According to HSE, ScPt6Cd (space group P4/mmm) has a ΔH_f of -0.8 eV per atom.